| Crystal | Symmetry | Case | Functional | Remark | Result |
|---|---|---|---|---|---|
| Ni2Al3 | #164 | Cl diffusing interstitially, at the highest saddle for diffusion within the (001) plane, Cl next to 1 Ni and 4 Al | r²SCAN | rough, from a coarse k-mesh | Ω_rel 15.3 Å^3 |
| CuAu-I ordered In0.5Ga0.5As | #115 | C–C defect pair (C_As–C_As), an ordered alloy, in its lowest form at each charge | HSE06 | the pair may not be bound; not checked against measurements | relaxation volume ΔV_rel of the -2 charge state, Fermi energy at the valence band edge -58.3 Å^3; relaxation volume at charge -2, Fermi level at the bottom of the conduction band -91.6 Å^3; rate of change of the formation energy with equibiaxial tensile strain in (001), charge -2, Fermi level at the top of the valence band 320 meV/%; lower limit over orientations of the formation energy vs. tensile strain slope, [100] uniaxial stress in the tetragonal setting, charge -2, Fermi energy at the valence band edge 145 meV/%; max. dE_f/dε over orientations (uniaxial stress ∥ [100], tetragonal cell, tensile ε > 0, q = -2, EF = E_VBM) 167 meV/% |
| zinc-blende BN | - | interstitial Au atom (Au_i), in the lowest form on its migration path | HSE06 | not checked against measurements | relaxation volume ΔV_rel of the -1 charge state, Fermi energy at the valence band edge 26.5 Å^3; relaxation volume at charge -1, Fermi level at the bottom of the conduction band 25.9 Å^3 |
| 4H-SiC | - | F–Ga defect pair (F_i–Ga_Si), in its lowest form at each charge | HSE06 | not checked against measurements | relaxation volume in charge state 0 14.2 Å^3; slope of the defect formation energy versus biaxial strain in the (001) plane (tensile positive) for charge state 0 -195 meV/%; strain sensitivity of the defect formation energy under [100] uniaxial tensile stress, signed minimum over orientations (q = 0) -92 meV/%; highest slope of formation energy vs. tensile strain among defect orientations, uniaxial stress along [100], charge 0 -70 meV/% |
| corundum (Al2O3) | - | Si–Mg defect pair (Si_Al–Mg_Al), in its lowest form at each charge | HSE06 | not checked against measurements | relaxation volume in charge state 0 0.9 Å^3; slope of the defect formation energy versus biaxial strain in the (001) plane (tensile positive) for charge state 0 -21 meV/%; strain coefficient of the formation energy for uniaxial stress along [100], tension positive, charge state q = 0 -7 meV/% |
| monoclinic ZrO2 | P21/c | Ge on Zr's site next to Y on Zr's site, in its lowest form at each charge | r²SCAN | not checked against measurements | relaxation volume ΔV_rel of the -1 charge state, Fermi energy at the valence band edge 4.1 Å^3; relaxation volume at charge -1, Fermi level at the bottom of the conduction band 3.9 Å^3; rate of change of the formation energy with equibiaxial tensile strain in (001), charge -1, Fermi level at the top of the valence band 50 meV/%; strain derivative of the defect formation energy under uniaxial tension along [100], charge state -1, Fermi level at the VBM -56 meV/% |
| ZrSiO4 | I41/amd | interstitial Mn, in the lowest form on its migration path | HSE06 | not checked against measurements | relaxation volume ΔV_rel of the +3 charge state, Fermi energy at the valence band edge 11.7 Å^3; relaxation volume at charge +3, Fermi level at the bottom of the conduction band 24.9 Å^3 |
| C | #227 | H–Mg defect pair (H_i–Mg_C), in its lowest form at each charge | r²SCAN | - | relaxation volume ΔV_rel of the -1 charge state, Fermi energy at the valence band edge 13.3 Å^3; relaxation volume at charge -1, Fermi level at the bottom of the conduction band 12.4 Å^3; minimum dE_f/dε over defect orientations for biaxial tensile strain in the (001) plane, q = -1, EF at the VBM -676 meV/%; maximum dE_f/dε over defect orientations for biaxial tensile strain in the (001) plane, q = -1, EF at the VBM -649 meV/%; strain derivative of the defect formation energy for uniaxial stress along [110] (tensile strain positive), charge state -1, EF at the VBM, minimum over defect orientations -403 meV/%; max. dE_f/dε over orientations (uniaxial stress ∥ [110], tensile ε > 0, q = -1, EF = E_VBM) -237 meV/% |
| diamond cubic Si | - | O–Pt defect pair (O_i–Pt_Si), in its lowest form at each charge | DD-r²SCAN | - | relaxation volume ΔV_rel of the -1 charge state, Fermi energy at the valence band edge 10.1 Å^3; relaxation volume at charge -1, Fermi level at the bottom of the conduction band 12.8 Å^3; minimum dE_f/dε over defect orientations for biaxial tensile strain in the (001) plane, q = -1, EF at the VBM -126 meV/%; maximum dE_f/dε over defect orientations for biaxial tensile strain in the (001) plane, q = -1, EF at the VBM 16 meV/%; strain derivative of the defect formation energy for uniaxial stress along [110] (tensile strain positive), charge state -1, EF at the VBM, minimum over defect orientations -141 meV/%; max. dE_f/dε over orientations (uniaxial stress ∥ [110], tensile ε > 0, q = -1, EF = E_VBM) 23 meV/% |
| zinc-blende GaAs | - | vacancy–Mg defect pair (V_As–Mg_Ga), in its lowest form at each charge | HSEsol | - | relaxation volume ΔV_rel of the -1 charge state, Fermi energy at the valence band edge -17.8 Å^3; relaxation volume at charge -1, Fermi level at the bottom of the conduction band -35.5 Å^3; minimum dE_f/dε over defect orientations for biaxial tensile strain in the (001) plane, q = -1, EF at the VBM 62 meV/%; maximum dE_f/dε over defect orientations for biaxial tensile strain in the (001) plane, q = -1, EF at the VBM 166 meV/%; strain derivative of the defect formation energy for uniaxial stress along [110] (tensile strain positive), charge state -1, EF at the VBM, minimum over defect orientations 4 meV/%; max. dE_f/dε over orientations (uniaxial stress ∥ [110], tensile ε > 0, q = -1, EF = E_VBM) 101 meV/% |
| wurtzite GaN | - | Sc–B defect pair (Sc_Ga–B_Ga), in its lowest form at each charge | r²SCAN | not checked against measurements | relaxation volume ΔV_rel of the +1 charge state, Fermi energy at the valence band edge -0.6 Å^3; relaxation volume at charge +1, Fermi level at the bottom of the conduction band 5.1 Å^3; rate of change of the formation energy with equibiaxial tensile strain in (001), charge +1, Fermi level at the top of the valence band -73 meV/%; strain derivative of the defect formation energy for uniaxial stress along [100] (tensile strain positive), charge state +1, EF at the VBM, minimum over defect orientations -59 meV/%; max. dE_f/dε over orientations (uniaxial stress ∥ [100], tensile ε > 0, q = +1, EF = E_VBM) 45 meV/% |
| quartz-type GeO2 | - | F–F defect pair (F_O–F_O), in its lowest form at each charge | r²SCAN | not checked against measurements | relaxation volume in charge state 0 7.2 Å^3; slope of the defect formation energy versus biaxial strain in the (001) plane (tensile positive) for charge state 0 -52 meV/%; strain sensitivity of the defect formation energy under [100] uniaxial tensile stress, signed minimum over orientations (q = 0) -27 meV/%; highest slope of formation energy vs. tensile strain among defect orientations, uniaxial stress along [100], charge 0 -2 meV/% |
| WN | #221 | helium trapped by the tungsten vacancy, He next to 4 N | r²SCAN | rough, from a coarse k-mesh | Ω_rel -0.1 Å^3 |
| monoclinic Ga2O3 | - | Ga–N defect pair (Ga_i–N_O), in its lowest form at each charge | HSE06 | not checked against measurements | relaxation volume ΔV_rel of the +2 charge state, Fermi energy at the valence band edge 16.8 Å^3; relaxation volume at charge +2, Fermi level at the bottom of the conduction band 31.6 Å^3; rate of change of the formation energy with equibiaxial tensile strain in (001), charge +2, Fermi level at the top of the valence band -232 meV/%; strain derivative of the defect formation energy under uniaxial tension along [100], charge state +2, Fermi level at the VBM -115 meV/% |
| diamond-cubic Ge | - | S–B defect pair (S_Ge–B_Ge), in its lowest form at each charge | r²SCAN | - | relaxation volume in charge state 0 -17.6 Å^3; minimum dE_f/dε over defect orientations for biaxial tensile strain in the (001) plane, charge state 0 79 meV/%; upper bound over defect orientations of the formation energy change per unit tensile biaxial strain in the (001) plane, defect charge 0 115 meV/%; strain sensitivity of the defect formation energy under [110] uniaxial tensile stress, signed minimum over orientations (q = 0) 3 meV/%; highest slope of formation energy vs. tensile strain among defect orientations, uniaxial stress along [110], charge 0 75 meV/% |
| monoclinic HfO2 | #14 | Cu–Al defect pair (Cu_i–Al_Hf), in its lowest form at each charge | HSE06 | not checked against measurements | relaxation volume ΔV_rel of the +2 charge state, Fermi energy at the valence band edge 1.3 Å^3; relaxation volume at charge +2, Fermi level at the bottom of the conduction band 1.4 Å^3; rate of change of the formation energy with equibiaxial tensile strain in (001), charge +2, Fermi level at the top of the valence band 49 meV/%; strain derivative of the defect formation energy under uniaxial tension along [100], charge state +2, Fermi level at the VBM 14 meV/% |
| ordered Hf0.5Zr0.5O2 | #7 | Si–Mg defect pair (Si_Hf–Mg_Hf), an ordered alloy, in its lowest form at each charge | DD-r²SCAN | not checked against measurements | relaxation volume ΔV_rel of the -2 charge state, Fermi energy at the valence band edge 7.2 Å^3; relaxation volume at charge -2, Fermi level at the bottom of the conduction band 2.8 Å^3; rate of change of the formation energy with equibiaxial tensile strain in (001), charge -2, Fermi level at the top of the valence band -151 meV/%; strain derivative of the defect formation energy under uniaxial tension along [100], charge state -2, Fermi level at the VBM -27 meV/% |
| α-quartz SiO2 | P3221 | S on O's site next to interstitial F, in its lowest form at each charge | HSE06 | not checked against measurements | relaxation volume ΔV_rel of the +1 charge state, Fermi energy at the valence band edge 22.5 Å^3; relaxation volume at charge +1, Fermi level at the bottom of the conduction band 39.3 Å^3; rate of change of the formation energy with equibiaxial tensile strain in (001), charge +1, Fermi level at the top of the valence band -75 meV/%; strain derivative of the defect formation energy for uniaxial stress along [100] (tensile strain positive), charge state +1, EF at the VBM, minimum over defect orientations -50 meV/%; max. dE_f/dε over orientations (uniaxial stress ∥ [100], tensile ε > 0, q = +1, EF = E_VBM) -17 meV/% |
| HfSiO4 | I41/amd | La on Hf's site next to P on Si's site, in its lowest form at each charge | r²SCAN | not checked against measurements | relaxation volume ΔV_rel of the +1 charge state, Fermi energy at the valence band edge 15.3 Å^3; relaxation volume at charge +1, Fermi level at the bottom of the conduction band 19.2 Å^3 |
| zinc-blende InP | F-43m | Sb on In's site, in its lowest form at each charge | HSE06 | - | relaxation volume in charge state 0 12.1 Å^3; slope of the defect formation energy versus biaxial strain in the (001) plane (tensile positive) for charge state 0 -49 meV/%; strain coefficient of the formation energy for uniaxial stress along [110], tension positive, charge state q = 0 -24 meV/% |
| MgO | Fm-3m | Ga on Mg's site next to Na on Mg's site, in its lowest form at each charge | HSE06 | the pair may not be bound; not checked against measurements | relaxation volume ΔV_rel of the -2 charge state, Fermi energy at the valence band edge 21.7 Å^3; relaxation volume at charge -2, Fermi level at the bottom of the conduction band 1.1 Å^3; rate of change of the formation energy with equibiaxial tensile strain in (001), charge -2, Fermi level at the top of the valence band -308 meV/%; strain derivative of the defect formation energy for uniaxial stress along [110] (tensile strain positive), charge state -2, EF at the VBM, minimum over defect orientations -164 meV/%; max. dE_f/dε over orientations (uniaxial stress ∥ [110], tensile ε > 0, q = -2, EF = E_VBM) -129 meV/% |
| hexagonal La2O3 | P-3m1 | Hf on La's site next to interstitial H, in its lowest form at each charge | DD-r²SCAN | not checked against measurements | relaxation volume ΔV_rel of the +2 charge state, Fermi energy at the valence band edge 2.5 Å^3; relaxation volume at charge +2, Fermi level at the bottom of the conduction band 3.5 Å^3; rate of change of the formation energy with equibiaxial tensile strain in (001), charge +2, Fermi level at the top of the valence band 103 meV/%; strain derivative of the defect formation energy for uniaxial stress along [100] (tensile strain positive), charge state +2, EF at the VBM, minimum over defect orientations -23 meV/%; max. dE_f/dε over orientations (uniaxial stress ∥ [100], tensile ε > 0, q = +2, EF = E_VBM) 41 meV/% |
| zinc-blende GaP | - | Au atom occupying a Ga lattice site (Au_Ga), in its lowest form at each charge | r²SCAN | not checked against measurements | relaxation volume ΔV_rel of the -1 charge state, Fermi energy at the valence band edge 2.4 Å^3; relaxation volume at charge -1, Fermi level at the bottom of the conduction band 5.5 Å^3; minimum dE_f/dε over defect orientations for biaxial tensile strain in the (001) plane, q = -1, EF at the VBM -87 meV/%; maximum dE_f/dε over defect orientations for biaxial tensile strain in the (001) plane, q = -1, EF at the VBM 21 meV/%; strain derivative of the defect formation energy for uniaxial stress along [110] (tensile strain positive), charge state -1, EF at the VBM, minimum over defect orientations -43 meV/%; max. dE_f/dε over orientations (uniaxial stress ∥ [110], tensile ε > 0, q = -1, EF = E_VBM) 10 meV/% |
| TiSi2 | Fddd | Ar trapped at a vacancy of Ti, Ar next to 4 Ti and 10 Si, one Si atom moved from its own site to a site of Ti | r²SCAN | rough, from a coarse k-mesh | Ω_rel 13.7 Å^3 |
| ZnTe | F-43m | Sn on Zn's site, in its lowest form at each charge | DD-r²SCAN | not checked against measurements | relaxation volume ΔV_rel of the +2 charge state, Fermi energy at the valence band edge 25.6 Å^3; relaxation volume at charge +2, Fermi level at the bottom of the conduction band 59.4 Å^3; rate of change of the formation energy with equibiaxial tensile strain in (001), charge +2, Fermi level at the top of the valence band -74 meV/%; strain derivative of the defect formation energy under uniaxial tension along [110], charge state +2, Fermi level at the VBM -37 meV/% |
| Ta4N5 | #87 | B diffusing interstitially, at the highest saddle for diffusion along [001], B next to 1 N, host N displaced off the lattice sites | r²SCAN | rough, from a coarse k-mesh | Ω_rel 14.1 Å^3 |
| zinc-blende CdTe | #216 | vacancy on the Cd sublattice (V_Cd), in its lowest form at each charge | DD-r²SCAN | not checked against measurements | relaxation volume ΔV_rel of the -2 charge state, Fermi energy at the valence band edge -29.5 Å^3; relaxation volume at charge -2, Fermi level at the bottom of the conduction band -56.3 Å^3; rate of change of the formation energy with equibiaxial tensile strain in (001), charge -2, Fermi level at the top of the valence band 51 meV/%; strain derivative of the defect formation energy under uniaxial tension along [110], charge state -2, Fermi level at the VBM 25 meV/% |
| 2H-AlN | - | S–Li defect pair (S_N–Li_Al), in its lowest form at each charge | r²SCAN | not checked against measurements | relaxation volume in charge state 0 12.9 Å^3; slope of the defect formation energy versus biaxial strain in the (001) plane (tensile positive) for charge state 0 -309 meV/%; strain sensitivity of the defect formation energy under [100] uniaxial tensile stress, signed minimum over orientations (q = 0) -118 meV/%; highest slope of formation energy vs. tensile strain among defect orientations, uniaxial stress along [100], charge 0 -106 meV/% |
| tetragonal rutile SnO2 | - | Nb–N defect pair (Nb_Sn–N_O), in its lowest form at each charge | r²SCAN | not checked against measurements | relaxation volume in charge state 0 0.3 Å^3; slope of the defect formation energy versus biaxial strain in the (001) plane (tensile positive) for charge state 0 -19 meV/%; strain coefficient of the formation energy for uniaxial stress along [100], tension positive, charge state q = 0 -4 meV/% |
| wurtzite ZnO | #186 | vacancy–In defect pair (V_O–In_Zn), in its lowest form at each charge | r²SCAN | the pair may not be bound; not checked against measurements | relaxation volume ΔV_rel of the +3 charge state, Fermi energy at the valence band edge 26.4 Å^3; relaxation volume at charge +3, Fermi level at the bottom of the conduction band 31.3 Å^3; rate of change of the formation energy with equibiaxial tensile strain in (001), charge +3, Fermi level at the top of the valence band -345 meV/%; strain derivative of the defect formation energy under uniaxial tension along [100], charge state +3, Fermi level at the VBM -91 meV/% |
| beta-Si3N4 | - | Si–Si defect pair (Si_N–Si_N), in its lowest form at each charge | r²SCAN | not checked against measurements | relaxation volume in charge state 0 32.3 Å^3; slope of the defect formation energy versus biaxial strain in the (001) plane (tensile positive) for charge state 0 -1179 meV/%; strain coefficient of the formation energy for uniaxial stress along [100], tension positive, charge state q = 0 -341 meV/% |
| HfB2 | #191 | interstitial N atom (N_i), most stable site, N next to 2 B | r²SCAN | rough, from a coarse k-mesh | Ω_rel 10.7 Å^3 |